First-principles data

[DD-r2SCAN] magnesia (space group Fm-3m), Zn substitutional on Mg (Zn_{Mg}), lowest-energy configuration for each charge state (remark: the supercell may bias an open shell's anisotropy; not checked against measurements): slope of the formation energy with tensile biaxial strain in the (001) plane (charge +1, Fermi level at the valence band top, minimum over orientations) = -34 meV/%, slope of the formation energy with tensile biaxial strain in the (001) plane (charge +1, Fermi level at the valence band top, maximum over orientations) = 25 meV/%, slope of the formation energy with tensile strain under uniaxial stress along [110] (charge +1, Fermi level at the valence band top, minimum over orientations) = -16 meV/%, slope of the formation energy with tensile strain under uniaxial stress along [110] (charge +1, Fermi level at the valence band top, maximum over orientations) = 12 meV/%